{"formula": "bare Ir(111)", "case": "ordered monolayer of the carboxylic acid C13H26O2 (R-COOH → RCOO* + ½ H2, R = dodecyl), 3.93 molecules per nm², 1 per cell", "xc": "optB88-vdW on rev-vdW-DF2 geometries", "remark": "this kind of calculation missed its lab check; such changes were mostly too negative; noisy by about 0.05 eV", "change in work function on coating [eV]": -1.92}
{"formula": "In2O3(111) (bixbyite, hydroxylated, bridging OH: 3.4 nm⁻²)", "case": "C atom (in CH3O; bonded to 3 H and O) of the adsorbed product of the step OH* + MeOH → OMe* + H2O, coverage 0.56 × 10¹⁴ cm⁻²", "xc": "r2SCAN on r2SCAN+rVV10 geometries", "remark": "the product may have lower forms", "Bader charge of C (ground state) [e]": 0.55, "Bader charge of C (with the core hole, counting its charge) [e]": -0.57, "adsorbate's gain of Bader electrons with the core hole (which overstates the charge transfer)": 0.19}
{"formula": "cleavage of surface-bound AlCl into adsorbed Al and Cl atoms on the Al-terminated (100) facet of NiAl", "xc": "RPBE//rev-vdW-DF2", "remark": "this method puts whole depositions too far uphill", "reaction energy (each species adsorbed separately) [eV]": -0.03}
{"formula": "hydrolytic cleavage of the silicon–oxygen bond of the SiO2 model compound Si(OH)2F-OSiH3 by H2O in an aqueous medium", "case": "microsolvated by 4 additional waters, in pure water, associative channel", "xc": "ωB97M-V/SMD//B3LYP-D4", "remark": "this method missed its lab check; in ωB97M-V/SMD it lies below a neighboring minimum, so is no barrier from that side", "Gibbs energy of the second transition state relative to the separated reactants (H transfer, 25 °C) [kJ/mol]": 41.7}
{"formula": "F-43m phase of SiGe with Zn-for-Si substitution at 6.25% of the Si positions (doping level 1.5×10²¹ cm⁻³)", "case": "ordered alloy supercell, periodic charge-neutral doping, pristine r2SCAN lattice constants, SOC not included", "xc": "r2SCAN meta-GGA", "remark": "not checked against measurements", "shift on doping of the lowest level into which the valence band edge splits [eV]": -0.813, "spectral weight of the lowest level into which the valence band edge splits [%]": 15, "shift on doping of the second-lowest level into which the valence band edge splits [eV]": 0.395, "spectral weight of the second-lowest level into which the valence band edge splits [%]": 82}
{"formula": "WSi2", "sg": "No. 139", "case": "W_i center", "xc": "r2SCAN meta-GGA", "remark": "this method missed its lab check on diffusion in compounds; its lowest form is W on Si's site plus Si interstitial; a lower path may exist", "migration barrier (in the basal plane) [eV]": 1.62, "saddle-point energy relative to the unreconstructed defect (in the basal plane) [eV]": 0.02, "migration barrier (along c) [eV]": 3.04, "saddle-point energy relative to the unreconstructed defect (along c) [eV]": 1.44}
{"formula": "Mg solute at the (11-22)[1-100] symmetrical tilt grain boundary in hcp Ru", "case": "optimal segregation site, A = 0.95 nm² per solute atom", "xc": "r2SCAN meta-GGA", "shortest Mg-Ru distance from the solute [Å]": 2.66, "Bader charge of the Mg solute [e]": 1.59, "Voronoi volume of the Mg solute [Å³]": 14.9}
{"formula": "β-Ga2O3", "case": "Ge_Ga-Fe_Ga associate, charge +1, spin 5/2, on the Ga site with 4 O at a mean 1.84 Å and the Ga site with 6 O at a mean 2.00 Å, about C1 symmetry, nucleus: O with 2 Ga at 1.84 to 1.93 Å and 1 Fe at 1.95 Å, 1.95 Å from the atom with the most spin", "xc": "HSE06 hybrid DFT", "net p spin on the atom (in its PAW sphere) [electrons]": 0.106}
{"formula": "ferroelectric LiNbO3", "case": "K_Nb center", "xc": "DD-RSH-CAM", "distance from the K atom to its nearest neighbour, O (charge -2) [Å]": 2.35, "displacement of the K atom from the lattice site (charge -2) [Å]": 0.39, "distance from the K atom to its nearest neighbour, O (charge -4) [Å]": 2.32, "displacement of the K atom from the lattice site (charge -4) [Å]": 0.11}
{"formula": "α-quartz SiO2", "sg": "No. 154", "case": "S_O-C_O associate, charge +1, spin 1/2, about C1 symmetry, nucleus: Si with 3 O at 1.61 Å and 1 C at 1.86 Å, 1.86 Å from the atom with the most spin", "xc": "HSE06 hybrid DFT", "remark": "the isotropic part lacks core polarization", "principal ²⁹Si hyperfine value (smallest in size) [MHz]": 38.3, "principal ²⁹Si hyperfine value (middle in size) [MHz]": 39.4, "principal ²⁹Si hyperfine value (largest in size) [MHz]": 41.9}
{"formula": "OH-terminated amorphous Al2O3 (7.2 OH nm⁻²)", "case": "surface Al atom (bonded to 5 O; 3.6 Å below the adsorbate-free surface's top heavy atom) beside intact adsorbed Ti(OiPr)4, coverage 0.45 × 10¹⁴ cm⁻²", "xc": "r2SCAN on r2SCAN+rVV10 geometries", "remark": "one small patch, and a learned potential made the glass; the surface is metastable, as it has a lower form; a bond of the surface opens", "Bader charge of Al (ground state) [e]": 2.50, "Bader charge of Al (with the core hole, counting its charge) [e]": 2.98}
{"formula": "a-GaZnO (Ga:Zn = 1:2)", "case": "Ga atom (with a share of the trapped electrons; neighbours O at 1.91 and 1.93 Å; nearest metal Zn at 2.57 Å; 2.3 Å from the defect) at an O vacancy holding one H (charge -1; as H on metal; the missing O was bonded to 1 Ga and 3 Zn; nearest metals Zn at 1.8 Å, Zn at 1.9 Å, Ga at 2.3 Å, Zn at 2.4 Å and Zn at 3.3 Å)", "xc": "HSE06 on r2SCAN geometries", "remark": "such values missed their lab check; a learned potential made the glass; metals trap two of the electrons, and in HSE06 such forms are almost never as stable as charge +1; includes a lasting rearrangement of the glass", "quadrupole coupling C_Q of ⁷¹Ga [MHz]": 48.8, "field-gradient asymmetry η": 0.84}